Simulation summary

1. amorphous form of InGaZnO4, Ga atom (bonded to 4 O; 3.84 Å from the defect) at an O vacancy holding one H (charge -1; as H on metal; the missing O was bonded to 3 In and 1 Zn; nearest metals Zn at 1.6 Å, In at 2.0 Å, In at 2.3 Å, In at 2.5 Å and Ga at 3.6 Å): HSE06 on r2SCAN geometries (remark: such values missed their lab check; a learned potential made the glass; metals trap two of the electrons, and in HSE06 such forms are almost never as stable as charge +1) gallium-71 quadrupolar coupling C_Q 17.6 MHz
2. hydroxylated monoclinic HfO2 (-111) facet with 2.3 terminal OH and 2.3 μ-OH groups per nm², F atom (bonded to C; F-C 1.31 Å) of intact adsorbed hexafluorobutadiene, at a coverage of 0.76/nm²: r2SCAN ΔSCF on r2SCAN+rVV10 geometries (remark: its lab check passed, but had no case like this; a bond of the surface opens) BE(F 1s) relative to E_vac of the surface prior to adsorption (single-line experimental calibration) 693.29 eV
3. amorphous Al2O3 surface bearing 7.2 OH groups per nm², dicarbonyl(methylcyclopentadienyl)(nitrosyl)molybdenum adsorbed on a full inhibitor layer of acetylacetone (enol) (bound by Hacac + OH* → C5H7O2* + H2O; 3.6 per nm²), 1.11 nm² supercell: r2SCAN+rVV10 (remark: one patch of a glass that a learned potential made; the slab has a lower form) d_min(C_molecule–H_inhibitor) 2.68 Å, vertical position of the precursor's Mo atom relative to the topmost non-hydrogen atom of the unperturbed layer, positive above 2.4 Å, adsorbate net charge from Bader analysis -0.01 e
4. gaseous Mo(NtBu)2Me⁻, singlet, anion of: bis(tert-butylimido)(methyl)molybdenum: ωB97X-D3(BJ) (remark: a ground state's spin is unsure) ZPE 7.798 eV
5. amorphous phase of In-Ga-Zn-O with 3:2:1 cation stoichiometry, In atom (bonded to 5 O at 2.05 to 2.40 Å), quenched, defect-free, sample ID 1: r2SCAN meta-GGA (remark: such values missed their lab check, which had only other elements; a learned potential made the glass) quadrupole coupling constant C_Q of ¹¹⁵In 189 MHz, ηQ 0.68
6. the gas-phase dissociative electron attachment e⁻ + MoS2 → MoS + S⁻: B2GP-PLYP-D3(BJ)//ωB97X-D3(BJ) (remark: not checked against measurements; spin-contaminated) thermochemical reaction threshold ΔE(0 K) 3.00 eV
7. the reaction Si2* → 2 Si* on Al-terminated RuAl(100): harmonic transition-state theory on optB88-vdW//rev-vdW-DF2 (remark: the same calculation in rev-vdW-DF2 missed its lab check on barriers) log₁₀ of the forward rate constant kf (s⁻¹) at 200 °C 4.6, log₁₀ of the forward rate constant kf (s⁻¹) at 300 °C 6.0, log₁₀ of the forward rate constant kf (s⁻¹) at 400 °C 6.9, common logarithm of the rate constant of the back reaction in s⁻¹ per site, at 300 °C and unit coverages 6.5
8. a shorted capacitor of monoclinic (P21/c) Hf0.5Zr0.5O2 (001) between Ru(0001) electrodes, 8 cation planes thick, ordered alloy, clamped to the polar phase's lattice, twofold axis a along the polar phase's long axis, hcp Ru strained to fit the film, abrupt single-domain model: r2SCAN+rVV10 (remark: not checked against measurements; the electrode is strained by up to 5.9%) zero-field OOP polarization of the mid-film geometry (ref. cubic fluorite) 0.0 μC/cm², displacement field D in the middle of the film 0.0 μC/cm², through-thickness strain in the middle of the film relative to bulk strained to the same in-plane lattice 0.4 %